Simulation summary

Crystal & Functional & Remark & Bond dissociation energy at 0 K [eV] \\
\hline
gas-phase dissociation SiCl(NHMe) → SiCl + NHMe & B2GP-PLYP-D3(BJ)//ωB97X-D3(BJ) & not checked against measurements & 4.27 \\